First-principles data

1. non-crystalline InGaZnO₄ formed by cooling at 3 kelvin per picosecond, Ga atom (bonded to 4 O; 3.50 Å from the defect) at an O vacancy (charge 0; the missing O was bonded to 1 In, 1 Ga and 1 Zn; nearest metals Ga at 1.5 Å, Zn at 1.8 Å, In at 1.8 Å, In at 3.4 Å and Zn at 3.4 Å): LAK on r²SCAN geometries (remark: such values missed their lab check; a learned potential made the glass) ⁷¹Ga NMR quadrupolar coupling parameter C_Q 15.3 MHz